Cs2LiBiCl6 (Fm-3m) (on the lattice of Cs2LiInCl6) was studied in r2SCANh, where its calculated band gap equals 4.65 eV.
Sc2CuIn3 (P3m1) was studied in PET-OMAD-S (machine-learned potential), where its shear modulus (Hill average) equals 38.67 GPa, its Young's modulus (Hill average) equals 98.78 GPa, its elastic constant C11 equals 135.0 GPa, its elastic constant C12 equals 71.44 GPa, its elastic constant C13 equals 42.11 GPa and its elastic constant C33 equals 100.4 GPa.